DFT results

CsRb2LiF4 (Imm2) by HSE → bulk modulus B 26 GPa
tetragonal Ce4Mn4SiGe3 (No. 107), at 20 GPa by MACE-MPA-0 (machine-learned potential) → lowest Γ-point phonon frequency excluding acoustic modes (imaginary reported as negative) 54.52 1/cm
Ba4MgIn (P4/mmm) by HSE (remark: doubtful) → DOS near EF (about ±0.2 eV) 0.655 states/eV per atom
orthorhombic Pb4SSe2Te (No. 25) by r²SCAN → me* 0.19 m_e
monoclinic MgZn5S2Se2Te2 (No. 5) by mBEEF (remark: doubtful: it includes the strain energy of another functional's geometry) → formation energy per atom -0.79 eV/atom
tetragonal SrCaGaSbO6 (No. 82) by mBEEF → formation energy per atom -2.47 eV/atom
tetragonal MgSc2Zr (No. 123) by HSE → DOS near EF (about ±0.2 eV) 0.721 states/eV per atom, Fermi velocity averaged over the Fermi surface 3.017 10⁵ m/s, shear modulus (VRH average) 38.02 GPa, Hill Young's modulus EH 94.22 GPa, C11 128.5 GPa, C12 9.50 GPa
Nb2GeC MAX phase by r²SCAN → volume 14.4 Å^3/atom
4H-Ag (No. 194), +2% biaxial strain in the (0001) plane, other dimensions held by HSE (remark: without LO-TO splitting) → highest phonon wavenumber at q = 0 (without LO–TO splitting) 140 1/cm
Cs2RbTlCl4 (I4/mmm) by HSE (remark: without LO-TO splitting) → highest phonon wavenumber at q = 0 (without LO–TO splitting) 129 1/cm
monoclinic Rb2AuCuSe2 (No. 12), +2% uniaxial strain along [100] by DD-r2SCANH → calculated bandgap 3.07 eV
tetragonal CaIrGe3 (No. 107) by r2SCAN+SOC → DOS near EF (about ±0.2 eV) 0.342 states/eV per atom